Simulation summary

| Formula | Space group | Method | G-modulus [GPa] | E [GPa] |
|---|---|---|---|---|
| Ca3WO6 | R3 | r2SCAN+U | 58 | 151 |
| CsBa8O8 | Cmmm | r2SCAN+rVV10 | 16 | 39 |